| compound | symmetry | theory | remark | result |
|---|---|---|---|---|
| Pt2SbAs | P3m1 | r²SCAN | - | bare plasma frequency ωpl 6.39 eV; rms Fermi velocity ⟨v_F²⟩^(1/2) 9.54 ×10⁵ m/s; ρ0 × λ 12.0 ×10⁻¹⁶ Ω m²; lowest plasma frequency ωp 5.00 eV; maximum plasma energy ħω_p 6.98 eV; ρ × λ (best axis) 10.1 ×10⁻¹⁶ Ω m² |
| Ti4CuSnC2 | P-6m2 | r²SCAN | - | electric field gradient Vzz at Cu -4.13 ×10²¹ V/m²; electric field gradient asymmetry η at the copper nucleus 0.00; Cu quadrupolar coupling magnitude 22.0 MHz; Cu NQR frequency ν_NQR (highest line) 11.0 MHz; electric field gradient Vzz at Sn -28.9 ×10²¹ V/m²; electric field gradient asymmetry η at the tin nucleus 0.00 |
| BaSr2LaSe4 | P2/m | r²SCAN+rVV10 | - | formation energy -2.3 eV/atom |
| C20H12N2O4Pb | P-1 | r²SCAN+rVV10 shifted to the HSE06 gap | - | static index of refraction (electronic only) 1.87; high-frequency dielectric constant 3.49; refractive index at 589 nm 1.94; birefringence in the long-wavelength limit 0.356; birefringence value (Δn) at λ = 589 nm 0.417; constringence 17 |
| La4Pt3Sn | Pmm2 | r²SCAN | - | electric field gradient Vzz at Sn -7.60 ×10²¹ V/m²; electric field gradient asymmetry η at the tin nucleus 0.14 |
| CaLa2Mn3O9 | P-3c1 | r²SCAN+U | - | log-log slope of magnetic moment versus volume 0.40; K 181 GPa |
| Zr3FeAl3Sn2 | P-62m | r²SCAN | - | nearest-neighbour bond length d(Fe–Al) 2.56 Å; nearest-neighbour bond length d(Zr–Fe) 2.59 Å; nearest-neighbour bond length d(Al–Sn) 2.80 Å |
| CaMoO3 | P21/c | r²SCAN+U | - | stiffness matrix element C46 -1.5 GPa |
| Rb2KTlF4 | P2/m | r²SCAN | - | mean Bader charge on rubidium atoms 0.88 e; mean Bader charge on potassium atoms 0.88 e; mean Bader charge on thallium atoms 0.82 e; mean Bader charge on fluorine atoms -0.86 e |
| Ca2YTcO6 | P21/c | HSE06 | - | calculated VBM–CBM gap 1.4 eV |
| CoPt5Cu4 | P4/mmm | r²SCAN | - | number of electrons in occupied 3d states per Co atom 7.6; centroid of the occupied Co 3d PDOS (EF = 0) -2.80 eV; number of electrons in occupied 5d states per Pt atom 9.1; centroid of the occupied Pt 5d PDOS (EF = 0) -3.17 eV; number of electrons in occupied 3d states per Cu atom 9.7; centroid of the occupied Cu 3d PDOS (EF = 0) -2.37 eV |
| Ag4Au3In2 | P-1 | r²SCAN | - | ρλ along the worst axis 14.4 ×10⁻¹⁶ Ω m² |
| Ba2Pd2Ge | Fdd2 | r²SCAN | - | stiffness matrix element C11 55.5 GPa; stiffness matrix element C12 45.3 GPa; stiffness matrix element C13 33.0 GPa; stiffness matrix element C22 84.7 GPa; stiffness matrix element C23 37.3 GPa; stiffness matrix element C33 73.0 GPa |
| La2ZnGa7 | P-4m2 | r²SCAN | - | calculated VBM–CBM gap 0.0 eV |
| orthorhombic Zr7Ni10 | Cmce | r²SCAN | - | interband imaginary permittivity ε″ at 3 eV 15; interband imaginary permittivity ε″ at 5 eV 9.9 |
| Rb2MnBr4 | P21/m | r²SCAN+U+rVV10 | - | average electron effective mass 0.44 m₀ |
| Sr2FeN2 | P-1 | HSE06 | - | calculated VBM–CBM gap 1.3 eV |
| C15H5NO9Ru3S | P-1 | r²SCAN+rVV10 | - | S quadrupolar coupling magnitude 13.7 MHz; S NQR frequency ν_NQR (highest line) 7.16 MHz |
| Mn2Pd6B | Fm-3m | r²SCAN | - | Mn 3d contribution to N(EF) in states per eV per Mn atom 0.089; Pd 4d contribution to N(EF) in states per eV per Pd atom 0.090; B 2p contribution to N(EF) in states per eV per B atom 0.16 |
| Rb2Cu2MnS4 | P42/mcm | HSE06 | - | calculated VBM–CBM gap 0.0 eV |
| Tb2Ti2O5S2 | I4/mmm | r²SCAN | 4f levels left out | E_above_hull 0.0 meV/atom; mass density 5.65 g/cc |
| AuSH | Aem2 | HSE06 | - | calculated VBM–CBM gap 2.4 eV |
| SrMg6Ag4 | P-6m2 | r²SCAN | - | bare plasma frequency ωpl 5.31 eV; rms Fermi velocity ⟨v_F²⟩^(1/2) 7.00 ×10⁵ m/s; ρ0 × λ 13.0 ×10⁻¹⁶ Ω m²; lowest plasma frequency ωp 4.58 eV; maximum plasma energy ħω_p 6.53 eV; ρ × λ (best axis) 9.65 ×10⁻¹⁶ Ω m² |
| La2RhAgZn4 | Amm2 | r²SCAN | - | optical reflectivity R at 450 nm 52 %; optical reflectivity R at 550 nm 57 %; optical reflectivity R at 633 nm 56 %; optical reflectivity R at 650 nm 57 % |
| orthorhombic TcF6 | - | r²SCAN+rVV10 | - | electric field gradient Vzz at Tc 18.2 ×10²¹ V/m²; electric field gradient asymmetry η at the technetium nucleus 0.25; Tc quadrupolar coupling magnitude 56.7 MHz; Tc NQR frequency ν_NQR (highest line) 9.41 MHz |
| Ca2Au4Ga3Al | P-4m2 | r²SCAN | - | density of states at the Fermi level with spin-orbit coupling 0.38 per eV per atom |
| FeSi-type ZrSb | - | r²SCAN | - | average Bader volume per Zr atom 16.8 Å³; average Bader volume per Sb atom 28.9 Å³ |
| Ni2MnTe3 | P21/m | r²SCAN+rVV10 | metallic, and in good metals electrons carry most of the heat | Pugh's ratio B/G 1.88; P-wave velocity VP 2.77 km s⁻¹; shear sound velocity 1.55 km s⁻¹; average sound velocity 1.72 km s⁻¹; Debye temperature 183 K; minimal lattice thermal conductivity (k_min) 0.42 W/mK |
| LiSbO3 | Pnna | r²SCAN | - | mean Bader charge on lithium atoms 0.91 e; mean Bader charge on antimony atoms 3.07 e; mean Bader charge on oxygen atoms -1.33 e |
| Sc2Co3Ir | R-3m | r²SCAN | - | average Bader volume per Sc atom 10.6 Å³; average Bader volume per Co atom 14.3 Å³; average Bader volume per Ir atom 23.1 Å³ |
| Ac3AgHg2 | Cmmm | r²SCAN | - | interband imaginary permittivity ε″ at 3 eV 7.9; interband imaginary permittivity ε″ at 5 eV 3.3 |
| Ga2GeTe4 | I-42m | r²SCAN+rVV10 | - | average Bader volume per Ga atom 18.6 Å³; average Bader volume per Ge atom 25.9 Å³; average Bader volume per Te atom 41.3 Å³ |